(100) monoclinic CaGa2O4 surface, O termination above Ca, from the bulk band edges
functional: DFT (r2SCAN)
electron affinity: 3.18 eV

Sr2RhSbO6 (space group P21/c), F on O's site, site 4e at 0.19 0.21 0.46, in the growth that favours it most
functional: r2SCAN with HSE06 band edges
remark: further charges may be stable
formation energy with Fermi level at valence band top (charge +1): 0.15 eV

BiCuW2O8 (space group P-1), Sn on Bi's site, in the growth that favours it most
functional: r2SCAN with HSE06 band edges
formation energy with Fermi level in mid gap: 1.15 eV

(130) Mg3V2O8 surface (space group Cmce, #64), O (out of MgO2) termination above MgO (out of MgVO), a half-occupied layer of O, V (out of MgVO), O, MgO (out of MgO2) and O, from the bulk band edges
functional: hybrid DFT (HSE06)
electron affinity: 4.50 eV

Mg2Si2As3P (space group C2, #5), Al on the Si site (Al_Si), Δμ at the growth limit of lowest defect ΔH_f
functional: r2SCAN with HSE06 band edges
formation energy with Fermi level in mid gap: 0.48 eV

Li2PtH2 (space group Immm, #71), neutral missing H atom (V_H), H-rich regime
functional: DFT (r2SCAN)
formation energy: 1.33 eV

(110) Co2(OH)3Cl surface (space group C2/m, #12), a half-occupied layer of Co termination above H
functional: r2SCAN+U
filled surface states above valence top: 0.12 eV
empty surface states below conduction bottom: 0.80 eV
tensile surface stress averaged over directions: 0.3 N/m

Ba2Nd2Co4O11 (space group Pmmm)
functional: DFT (r2SCAN)
remark: 4f levels left out
calculated least direct gap: 0.43 eV